Computed values

When FE-phase ZrO2 (Pca21) with [La] = 6.25% of cation sites, compensating [V_O] = 1.56% of O sites and the dopants filling consecutive cation c-planes one by one (Zr30La2O63 simulation cell under stress-free conditions, homogeneous 180° switching through the Pbcm structure with oxygen crossing the metal-atom planes) is calculated with r2SCAN+rVV10, the average anion displacement relative to the cations is 0.661 Å and the effective charge per anion over the polarization reversal path is -2.02 e.